Simulation summary

formula	system	method	remark	Fermi contact term of the ⁶⁹Ga nucleus [MHz]	gallium-69 principal hyperfine value of least magnitude [MHz]	principal value of A(⁶⁹Ga) with the second-largest magnitude [MHz]	largest-magnitude principal component of the gallium-69 hyperfine interaction [MHz]
a-Ga2O3	Ga atom (neighbours O at 1.88, 1.92 and 1.93 Å; nearest metal Ga at 3.06 Å; 1.87 Å from the defect) with the most spin in its sphere at an O vacancy (charge +1; the missing O was bonded to 3 Ga; nearest metals Ga at 1.9 Å, Ga at 2.4 Å, Ga at 3.0 Å, Ga at 3.2 Å and Ga at 3.7 Å)	DFT (r2SCAN)	not checked against measurements; a learned potential made the glass; this method's Ga and In couplings were 30 to 70% too small in two measured radicals; the isotropic part lacks core polarization; this form is never the stable one in HSE06	3911	3832	3834	4068
amorphous InGaZnO4	Ga atom (neighbours O at 1.79, 1.83, 1.88 and 1.89 Å; nearest metal Ga at 3.08 Å; 4.19 Å from the defect) at interstitial H (charge 0; as H on metal; nearest metals Zn at 1.7 Å, Zn at 2.7 Å, Zn at 2.8 Å, Ga at 2.9 Å and Zn at 3.0 Å)	LAK on r²SCAN geometries	a learned potential made the glass; the isotropic part lacks core polarization; this form is never the stable one in HSE06	12.7	8.5	8.9	20.6
amorphous Ga-Zn-O with Ga:Zn = 5:1	Ga atom (neighbours O at 1.87, 1.88, 1.89 and 1.89 Å; nearest metal Ga at 2.92 Å; 1.98 Å from the defect) at an O vacancy (charge +1; the missing O was bonded to 2 Ga and 1 Zn; nearest metals Ga at 1.9 Å, Ga at 2.0 Å, Zn at 2.5 Å, Ga at 3.0 Å and Ga at 3.2 Å)	DFT (r2SCAN)	not checked against measurements; a learned potential made the glass; this method's Ga and In couplings were 30 to 70% too small in two measured radicals; the isotropic part lacks core polarization; this form is never the stable one in HSE06	407	385	387	448